Calculated properties

r²SCAN gives the (310) surface plane of TiW7 [Im-3m] a surface energy of 3.9 J m⁻².
r²SCAN gives the (321) surface of Ta3W [Pm-3n] a surface energy of 2.9 J m⁻².
r²SCAN+U predicts that the (01-12) surface plane of AlCrO3 [R-3] has a surface energy of 1.8 J m⁻².
r²SCAN gives the (102) surface plane of ZrNb3Mn4Si4 [Pm] a surface energy of 2.4 J m⁻².
r²SCAN+rVV10 predicts that the (100) surface plane of CsAsTe [I-4] has a surface energy of 0.1 J m⁻².
r²SCAN+rVV10 predicts that the (10-17) surface of Cs2SrCdI6 [R3] has a surface energy of 0.2 J m⁻².
r²SCAN predicts that the (100) surface plane of Mg3VNiCu [F-43m] has a surface energy of 1.4 J m⁻².
r²SCAN+U gives the (10-1) surface plane of CuFeGa4O8 [P-1] a surface energy of 1.2 J m⁻².
r²SCAN gives the (010) surface of BaTiS3 [Cmc21] a surface energy of 0.3 J m⁻².
r²SCAN+rVV10 gives the (111) surface plane of Cs2Cd3S6 [C2/c] (remark: perhaps lowered by a distortion) a surface energy of 0.4 J m⁻².
r²SCAN gives the (100) surface plane of Ba4Mn2TiSbO11 [I4_1md] a surface energy of 0.9 J m⁻².
r²SCAN+U predicts that the (100) surface plane of Cu2NiCl6 [C2/m] has a surface energy of 0.1 J m⁻².
r²SCAN+rVV10 gives the (321) surface plane of Sr4Bi6O19 [I23] (remark: may be polar) a surface energy of 1.0 J m⁻².
r²SCAN+rVV10 gives the (113) surface plane of CuFe2GeC2O4F12 [P-1] (remark: perhaps lowered by a distortion) a surface energy of 0.5 J m⁻².
r²SCAN gives the (201) surface of NbV5Au2 [P-4m2] a surface energy of 2.3 J m⁻².
r²SCAN+U gives the (0001) surface of FeScO3 [P63/mmc] (remark: may be polar) a surface energy of 1.5 J m⁻².
r²SCAN predicts that the (10-10) surface plane of D019 Mn3Ge has a surface energy of 1.3 J m⁻².
r²SCAN predicts that the (11-20) surface plane of ZrTiMn4 [R3m] has a surface energy of 1.9 J m⁻².
r²SCAN gives the (11-22) surface plane of Ti2Cu3Al [P6_3/mmc] a surface energy of 2.0 J m⁻².
r²SCAN gives the (102) surface plane of SrCuN [P4_2/mmc] a surface energy of 1.1 J m⁻².
r²SCAN predicts that the (103) surface plane of Th2Se3 [Pnma] has a surface energy of 0.8 J m⁻².
r²SCAN gives the (105) surface plane of PaCo2 [I4_1/amd] a surface energy of 1.2 J m⁻².
r²SCAN predicts that the (331) surface of Ga8PbAs6Te [F-43m] has a surface energy of 0.6 J m⁻².
r²SCAN+rVV10 predicts that the (210) surface plane of CaSn3Se4 [Pm-3m] has a surface energy of 0.5 J m⁻².
r²SCAN+rVV10 gives the (001) surface of Na3CdBiO [Cmcm] a surface energy of 0.5 J m⁻².
r²SCAN predicts that the (111) surface plane of tau-Co20Al3B6 has a surface energy of 2.3 J m⁻².
r²SCAN gives the (211) surface plane of B2 FeRh a surface energy of 2.3 J m⁻².
r²SCAN predicts that the (10-17) surface plane of MgHfO3 [R-3] has a surface energy of 1.1 J m⁻².
r²SCAN gives the (110) surface plane of Mn22GaB6 [F-43m] a surface energy of 2.0 J m⁻².
r²SCAN+U gives the (001) surface of Rb7Cu6O13 [Cmcm] a surface energy of 0.2 J m⁻².
r²SCAN predicts that the (120) surface plane of Rb3K11(Se3)(PO4)4 [P1] (remark: perhaps lowered by a distortion) has a surface energy of 0.4 J m⁻².
r²SCAN predicts that the (103) surface of Au2Ga3Al [P4/mmm] has a surface energy of 0.9 J m⁻².